{"formula": "Li4TiSnN4", "sg": "C2/m", "xc": "PBEsol+U", "remark": "doubtful: the cell and its end members may not have kept one structure", "energy of mixing from Li2TiN2 and Li2SnN2 in the P-3m1 structure [meV/atom]": 47.68}